Computed values

Task: estimate the DFT-PBE result for the hafnium zirconium niobium nitride HfZrNb2N4 (No. 25).
Answer: N(E) within ~0.4 eV of EF 0.367 states/eV per atom

Task: estimate the PBE+D3(BJ) result for PdNb2O3S3 (Cm).
Answer: N(E) within ~0.4 eV of EF 0.128 states/eV per atom

Task: estimate the r2SCAN+rVV10 result for Sb substituting for Zr in ZrWSe2Te2 (No. 156) (1 in 4).
Answer: N(E) within ~0.4 eV of EF 0.350 states/eV per atom

Q: What does rev-vdW-DF2 give for Sn substituting for Ga in A15 Nb3Ga (No. 223) (1 in 8)?
A: The N(E) within ~0.4 eV of EF is 1.247 states/eV per atom.

Q: What does DFT-r2SCAN give for Mo substituting for W (next to 10 Si) in ordered WGe0.5Si1.5 (No. 65) (1 in 8)?
A: The N(E) within ~0.4 eV of EF is 0.126 states/eV per atom.

Task: estimate the DFT-PBEsol result for a neutral Cu-on-Al antisite (next to 6 Cu and 2 Ru) in RuCuAl2 (Amm2) (24-atom cell).
Answer: N(E) within ~0.4 eV of EF 0.357 states/eV per atom

Task: estimate the DFT-r2SCAN result for a neutral N interstitial in FeNiB2 (C2/m) (24-atom cell).
Answer: N(E) within ~0.4 eV of EF 0.404 states/eV per atom, degree of spin polarisation around EF -11.77 %, net spin magnetisation per cell 6.676 μB and maximum spin magnetic moment on a single atom 1.435 μB

Task: estimate the DFT-PBEsol result for Be substituting for Al in GaAlNAs (No. 156) (under -1% of biaxial strain in the (0001) plane (on the ordered crystal's own axes), 1 in 9).
Answer: N(E) within ~0.4 eV of EF 0.145 states/eV per atom

Task: estimate the DFT-PBE result for Sb substituting for Mo in NbMoCN (No. 160) (1 in 7).
Answer: N(E) within ~0.4 eV of EF 0.340 states/eV per atom

Q: What does DFT-r2SCAN give for a neutral Si vacancy in γ-cobalt orthosilicate (28-atom cell)?
A: The N(E) within ~0.4 eV of EF is 0.454 states/eV per atom, the degree of spin polarisation around EF is -58.32 %, the net spin magnetisation per cell is 27.86 μB and the maximum spin magnetic moment on a single atom is 2.968 μB.

Task: estimate the DFT-PBEsol result for Si substituting for Ga (site 1 of 2) in ordered Ga0.8Al0.2Bi (No. 8) (1 in 12).
Answer: N(E) within ~0.4 eV of EF 0.134 states/eV per atom

Task: estimate the AM05 result for Mo substituting for Fe in Heusler MnFe2Al (Fm-3m) (1 in 16) (remark: not the ground state; doubtful).
Answer: N(E) within ~0.4 eV of EF 0.979 states/eV per atom, degree of spin polarisation around EF 65.40 %, net spin magnetisation per cell 14.63 μB and maximum spin magnetic moment on a single atom 2.207 μB

Task: estimate the DFT-PBE result for N substituting for O in rutile-type iridium oxide (1 in 16).
Answer: N(E) within ~0.4 eV of EF 0.465 states/eV per atom

Task: estimate the rev-vdW-DF2 result for HfZrSe2Te2 (P-3m1) (remark: doubtful).
Answer: N(E) within ~0.4 eV of EF 0.266 states/eV per atom

Q: What does GFN1-xTB (tight binding) give for Cl substituting for S (site 1 of 4) in tantalum molybdenum sulfide TaMo3S8 (No. 187) (1 in 24)?
A: The N(E) within ~0.4 eV of EF is 0.174 states/eV per atom.

Q: What does DFT (LDA) give for a neutral Si vacancy (next to 1 Mo, 5 Si and 4 W) in W2MoSi6 (Fmmm) (27-atom cell)?
A: The N(E) within ~0.4 eV of EF is 0.361 states/eV per atom.

Task: estimate the DFT-PBEsol result for L12 PtAu3 (No. 221).
Answer: N(E) within ~0.4 eV of EF 0.444 states/eV per atom and mixing energy relative to Pt and Au in the Fm-3m structure 37.18 meV per atom

Q: What does DFT-PBE give for Br substituting for S (3-fold site) in Chevrel-phase Mo6SnS8 (1 in 16) (remark: doubtful)?
A: The N(E) within ~0.4 eV of EF is 0.412 states/eV per atom.

Q: What does WC give for Y substituting for Sc in ScTe (scandium monotelluride) (No. 194) (6.25% Y)?
A: The N(E) within ~0.4 eV of EF is 0.636 states/eV per atom.

Task: estimate the DFT-PBEsol result for AgAl intermetallic (No. 166).
Answer: N(E) within ~0.4 eV of EF 0.338 states/eV per atom

Q: What does DFT-PBE give for Al3Zn intermetallic (No. 221) (remark: doubtful)?
A: The N(E) within ~0.4 eV of EF is 0.381 states/eV per atom.

Task: estimate the WC result for alpha-titanium (under +1.6% of biaxial strain in the (0001) plane).
Answer: N(E) within ~0.4 eV of EF 1.213 states/eV per atom

Q: What does DFT-PBE give for Pd4SeS7 (R3) (remark: doubtful: the average over energy may be far from the value at the Fermi level itself, and can even change the other way)?
A: The N(E) within ~0.4 eV of EF is 0.564 states/eV per atom.

Task: estimate the DFT-r2SCAN result for Ti3CN2 (No. 164).
Answer: N(E) within ~0.4 eV of EF 0.352 states/eV per atom

Task: estimate the rev-vdW-DF2 result for Al substituting for Si (site 3 of 3) in titanium tantalum silicide Ti3Ta2Si3 (No. 40) (1 in 12).
Answer: N(E) within ~0.4 eV of EF 0.749 states/eV per atom

Q: What does DFT-PBE give for a neutral vanadium-on-Zn antisite defect (next to 4 Ti and 8 Zn) in TiVZn6 intermetallic (No. 123) (32-atom cell)?
A: The N(E) within ~0.4 eV of EF is 0.623 states/eV per atom, the degree of spin polarisation around EF is -12.96 %, the net spin magnetisation per cell is 3.132 μB and the maximum spin magnetic moment on a single atom is 1.023 μB.

Q: What does DFT-PBE give for TaCuAl2 intermetallic (No. 69) (remark: doubtful)?
A: The N(E) within ~0.4 eV of EF is 0.956 states/eV per atom.

Task: estimate the SCAN result for a two-dimensional (2D) nanosheet of niobium molybdenum selenide NbMoSe4 (remark: doubtful).
Answer: N(E) within ~0.4 eV of EF 0.494 states/eV per atom

Q: What does DFT-PBE give for the barium indium antimonide Ba3In2Sb4 (No. 12)?
A: The N(E) within ~0.4 eV of EF is 0.226 states/eV per atom.

Q: What does PBE+D3(BJ) give for a neutral Ti-on-Mo antisite defect in TiMoS2Se2 (No. 156) (24-atom cell)?
A: The N(E) within ~0.4 eV of EF is 0.505 states/eV per atom.

Q: What does DFT-r2SCAN give for Pb substituting for Ti (site 2 of 2) in hafnium titanium tantalum silicide HfTi2TaSi8 (No. 6) (1 in 4)?
A: The N(E) within ~0.4 eV of EF is 0.317 states/eV per atom.

Task: estimate the DFT (LDA) result for LiAg2 intermetallic (No. 10).
Answer: N(E) within ~0.4 eV of EF 0.266 states/eV per atom